SrCaGe (space group Pnma); DFT-r2SCAN; magnetization M 0.00 μB/atom
GeMo2O7 (space group C2/c); r2SCAN+rVV10; magnetization M 0.00 μB/atom
cesium strontium rhodium hydride (CsSrRhH₆) (space group #216); DFT-r2SCAN; magnetization M 0.00 μB/atom
cobalt sulfide (CoS) (space group #129); r2SCAN+rVV10 (remark: the magnetic order is undecided); magnetization M 0.27 μB/atom
cadmium antimonide (CdSb₂) (space group #141); r2SCAN+rVV10; magnetization M 0.00 μB/atom
AgSbTe (space group P2/c); r2SCAN+rVV10; magnetization M 0.00 μB/atom
copper hafnium oxide (CuHf₂O₅) (space group #2); DFT-r2SCAN; magnetization M 0.00 μB/atom
platinum tin sulfide (PtSnS₂) (space group #1); r2SCAN+rVV10; magnetization M 0.00 μB/atom
HfSi₂N₄ (space group #148); r2SCAN+rVV10; magnetization M 0.00 μB/atom
infinite-layer NdNiO₂; DFT-r2SCAN (remark: 4f moments left out); magnetization M 0.00 μB/atom
YScAl₂O₃N₂ (space group #63); DFT-r2SCAN; magnetization M 0.00 μB/atom
Sc2O3 (space group R-3c); r2SCAN+U; magnetization M 0.00 μB/atom
Gd₃Ni₂Pb intermetallic (space group #62); DFT-r2SCAN; magnetization M 3.79 μB/atom
MnAl₂Sn intermetallic (space group #136); DFT-r2SCAN; magnetization M 0.00 μB/atom
rock-salt ZrS (space group Fm-3m); r2SCAN+rVV10; magnetization M 0.00 μB/atom
Ti₂NbTc intermetallic (space group #225); DFT-r2SCAN (remark: the magnetic order is undecided); magnetization M 0.40 μB/atom